Simulation summary

When the perovskite modification of NaTaO3 ((001)-oriented film under -1% biaxial strain, Pnma phase) is calculated with r2SCAN+rVV10 (remark: not checked against measurements), the ECoN(Ta) is 6, the largest Ta displacement magnitude u_max from ideal positions is 0.00 Å and the largest O displacement magnitude u_max from ideal positions is 0.47 Å. We ran r2SCAN+rVV10 on antipolar orthorhombic (Pbca) Hf0.5Zr0.5O2 with Sc on 3.12% of the cation sites and Ta on 3.12% of the cation sites (stress-free, one quasi-random Hf15Zr15ScTaO64 cell) and found that its ECN of Ta is 6.7, its average bond length of Ta is 2.051 Å, its ECN of O is 3.4 and its average bond length of O is 2.135 Å. We ran r2SCAN+rVV10 on In/Ta co-substituted Hf0.5Zr0.5O2 (monoclinic, P21/c) with cation fractions of 12.5% and 12.5%, respectively (fully relaxed Hf12Zr12In4Ta4O64 supercell, one special quasi-random structure) and found that its ECN of Ta is 6.5, its average bond length of Ta is 2.041 Å, its ECN of O is 3.4 and its average bond length of O is 2.124 Å. When Ta-substituted TiO2 (rutile phase, 4 Ta replacing Ti, 1 Ti vacancy, 16 f.u. cell) (lowest-energy configuration found, zero stress, space group F222) is calculated with r2SCAN+rVV10 (remark: not checked against measurements; the rutile cell can't hold a distortion that may lower it), the ECoN(Ta) is 5.7, the largest Ta displacement magnitude u_max from ideal positions is 0.20 Å and the largest O displacement magnitude u_max from ideal positions is 0.16 Å. When Hf0.5Zr0.5O2 (polar orthorhombic, No. 29) doped with Lu and Ta on 6.25% and 6.25% of the cation sites respectively (fully relaxed Hf14Zr14Lu2Ta2O64 supercell, one special quasi-random structure) is calculated with r2SCAN+rVV10, the ECN of Ta is 6.6, the average bond length of Ta is 2.046 Å, the ECN of O is 3.4 and the average bond length of O is 2.134 Å. We ran r2SCAN+rVV10 on Hf0.5Zr0.5O2 (polar orthorhombic, No. 29) doped with Ga and Ta on 12.5% and 12.5% of the cation sites respectively (fully relaxed Hf12Zr12Ga4Ta4O64 supercell, one special quasi-random structure) and found that its ECN of Ta is 6.3, its average bond length of Ta is 2.031 Å, its ECN of O is 3.2 and its average bond length of O is 2.095 Å. When tetragonal (P42/nmc) Hf0.5Zr0.5O2 with La on 6.25% of the cation sites and Ta on 6.25% of the cation sites (stress-free, one quasi-random Hf14Zr14La2Ta2O64 cell) is calculated with r2SCAN+rVV10, the ECN of Ta is 4.9, the average bond length of Ta is 1.959 Å, the ECN of O is 3.2 and the average bond length of O is 2.141 Å. We ran r2SCAN+rVV10 on non-polar orthorhombic (Pbcn) HfO2 with Ta on 12.5% of the cation sites and compensating vacancies on 3.12% of the cation sites (stress-free, one quasi-random Hf27Ta4O64 cell) and found that its ECN of Ta is 5.5, its average bond length of Ta is 1.973 Å, its ECN of Hf is 5.8, its average bond length of Hf is 2.077 Å, its ECN of O is 2.8 and its average bond length of O is 2.061 Å. When Y/Ta co-substituted Hf0.5Zr0.5O2 (monoclinic, P21/c) with cation fractions of 6.25% and 6.25%, respectively (fully relaxed Hf14Zr14Y2Ta2O64 supercell, one special quasi-random structure) is calculated with r2SCAN+rVV10, the ECN of Ta is 6.6, the average bond length of Ta is 2.046 Å, the ECN of O is 3.4 and the average bond length of O is 2.133 Å. We ran r2SCAN+rVV10 on t-phase (P42/nmc) ZrO2 with Ta dopants on 12.5% and compensating vacancies on 3.12% of the cation sublattice (fully relaxed Zr27Ta4O64 supercell, one special quasi-random structure) and found that its ECN of Ta is 5.6, its average bond length of Ta is 1.987 Å, its ECN of Zr is 6.7, its average bond length of Zr is 2.149 Å, its ECN of O is 3.1 and its average bond length of O is 2.123 Å. When P42/nmc-phase HfO2 whose cation sites are 6.25% Ta and whose anion sites are 3.12% N (fully relaxed Hf30Ta2O62N2 supercell, one special quasi-random structure) is calculated with r2SCAN+rVV10 (remark: the tetragonal cell is distorted, and is tetragonal only on average), the ECN of Ta is 5.0, the average bond length of Ta is 1.976 Å, the ECN of Hf is 6.5, the average bond length of Hf is 2.129 Å, the ECN of O is 3.2 and the average bond length of O is 2.121 Å. When ZrO2 (polar orthorhombic, No. 29) doped with Mg and Ta on 3.12% and 6.25% of the cation sites respectively (fully relaxed Zr29Ta2MgO64 supercell, one special quasi-random structure) is calculated with r2SCAN+rVV10, the ECN of Ta is 6.6, the average bond length of Ta is 2.045 Å, the ECN of Zr is 6.7, the average bond length of Zr is 2.143 Å, the ECN of Mg is 6.3 and the average bond length of Mg is 2.165 Å. When In/Ta co-doped tetragonal Hf0.5Zr0.5O2 (P42/nmc) with 6.25% In and 6.25% Ta on the cation sites (fully relaxed Hf14Zr14In2Ta2O64 supercell, one special quasi-random structure) is calculated with r2SCAN+rVV10, the ECN of Ta is 5.9, the average bond length of Ta is 2.012 Å, the ECN of O is 3.2 and the average bond length of O is 2.129 Å. We ran r2SCAN+rVV10 on La/Ta co-substituted Hf0.5Zr0.5O2 (monoclinic, P21/c) with cation fractions of 3.12% and 3.12%, respectively (fully relaxed Hf15Zr15LaTaO64 supercell, one special quasi-random structure) and found that its ECN of Ta is 6.6, its average bond length of Ta is 2.047 Å, its ECN of O is 3.4 and its average bond length of O is 2.136 Å. We ran r2SCAN+rVV10 on polar orthorhombic (Pca21) Hf0.5Zr0.5O2 with Sc on 6.25% of the cation sites and Ta on 6.25% of the cation sites (stress-free, one quasi-random Hf14Zr14Sc2Ta2O64 cell) and found that its ECN of Ta is 6.6, its average bond length of Ta is 2.045 Å, its ECN of O is 3.4 and its average bond length of O is 2.129 Å.